First-principles data

titanite-type CaGe₂O₅ [C2/c], chlorine-on-oxygen substitution (ClO), on the 8f position with (x, y, z) = (0.19, 0.44, 0.93)
functional: r²SCAN with HSE06 band edges
remark: further charges may be stable
(+1/-1) defect level above the top of the valence band: 3.96 eV
(+1/-1) defect level below the bottom of the conduction band: 0.66 eV

alpha-Si₃N₄, phosphorus-on-nitrogen substitution (PN), on the 6c site with fractional coordinates (0.0, 0.69, 0.04)
functional: HSE06
(+2/+1) defect level above the top of the valence band: 0.59 eV
(+2/+1) defect level below the bottom of the conduction band: 5.55 eV
(+1/0) defect level above the top of the valence band: 0.96 eV
(+1/0) defect level below the bottom of the conduction band: 5.17 eV
(0/-2) defect level above the top of the valence band: 5.01 eV
(0/-2) defect level below the bottom of the conduction band: 1.12 eV

AlN, silicon–zirconium complex (SiAl–ZrAl)
functional: HSE06
remark: the host may rearrange around Si_Al–Zr_Al(-1)
(0/-1) defect level above the top of the valence band: 4.99 eV
(0/-1) defect level below the bottom of the conduction band: 0.60 eV

alpha-Al₂O₃ [R-3c], zinc interstitial defect (Znᵢ)
functional: r²SCAN with HSE06 band edges
remark: further charges may be stable
(+2/0) defect level above the top of the valence band: 6.68 eV
(+2/0) defect level below the bottom of the conduction band: 1.41 eV
(0/-2) defect level above the top of the valence band: 7.68 eV
(0/-2) defect level below the bottom of the conduction band: 0.42 eV

K₃PaSn₂S₆ [C2/m], tin-on-potassium antisite (SnK), 4g site at (0, 0.32, 0)
functional: r²SCAN+rVV10 with HSE06 band edges
remark: further charges may be stable
(+1/0) defect level above the top of the valence band: 1.50 eV
(+1/0) defect level below the bottom of the conduction band: 0.56 eV

Al3O3N [R-3m], N vacancy
functional: r²SCAN with HSE06 band edges
remark: further charges may be stable
(+3/+2) defect level above the top of the valence band: 1.14 eV
(+3/+2) defect level below the bottom of the conduction band: 4.71 eV
(+2/+1) defect level above the top of the valence band: 1.72 eV
(+2/+1) defect level below the bottom of the conduction band: 4.13 eV
(+1/0) defect level above the top of the valence band: 5.21 eV
(+1/0) defect level below the bottom of the conduction band: 0.64 eV

4H-SiC, indium-on-carbon substitution (InC), Wyckoff site 2b, x = 1/3, y = 2/3, z = 0.44
functional: HSE06
remark: further charges may be stable
(0/-1) defect level above the top of the valence band: 2.07 eV
(0/-1) defect level below the bottom of the conduction band: 1.07 eV

Ca2TiSnSi2O10 [P-1], interstitial H
functional: HSE06
remark: further charges may be stable
(+1/0) defect level above the top of the valence band: 3.94 eV
(+1/0) defect level below the bottom of the conduction band: 1.11 eV

Cs₂PtC₂ [P-3m1], phosphorus-on-carbon substitution (PC)
functional: HSE06
(+1/0) defect level above the top of the valence band: 1.07 eV
(+1/0) defect level below the bottom of the conduction band: 0.86 eV
(0/-1) defect level above the top of the valence band: 1.81 eV
(0/-1) defect level below the bottom of the conduction band: 0.12 eV

RbBiCr4O14 [P21/c], interstitial H
functional: r²SCAN with HSE06 band edges
(+1/0) defect level above the top of the valence band: 2.16 eV
(+1/0) defect level below the bottom of the conduction band: 1.26 eV

BaSrO₂ [R-3m], interstitial oxygen (Oᵢ)
functional: HSE06
(0/-2) defect level above the top of the valence band: 2.65 eV
(0/-2) defect level below the bottom of the conduction band: 1.35 eV

olivine-type Mg₂SiS₄, fluorine-on-sulfur substitution (FS), on the 4c site with fractional coordinates (0.41, 0.25, 0.26)
functional: r²SCAN with HSE06 band edges
(+1/-1) defect level above the top of the valence band: 2.73 eV
(+1/-1) defect level below the bottom of the conduction band: 1.30 eV

β-Ga₂O₃, hydrogen interstitial defect (Hᵢ)
functional: HSE06
(+1/0) defect level above the top of the valence band: 4.18 eV
(+1/0) defect level below the bottom of the conduction band: 0.03 eV

Cu₂CdSiSe₃S [Cm], fluorine-on-selenium substitution (FSe), at (0.64, 0, 0.22), Wyckoff 2a
functional: r²SCAN with HSE06 band edges
(+1/0) defect level above the top of the valence band: 1.59 eV
(+1/0) defect level below the bottom of the conduction band: 0.08 eV

Bi₃B₅O₁₂ [Pnma], chlorine-on-oxygen substitution (ClO), on the 4c site with fractional coordinates (0.34, 0.25, 0.15)
functional: HSE06
remark: further charges may be stable
(+1/-1) defect level above the top of the valence band: 3.85 eV
(+1/-1) defect level below the bottom of the conduction band: 0.84 eV

α-quartz SiO2 [P3221], As on Si's site next to P on Si's site
functional: HSE06
remark: the host may rearrange around As_Si–P_Si(0)
(+2/0) defect level above the top of the valence band: 2.81 eV
(+2/0) defect level below the bottom of the conduction band: 4.97 eV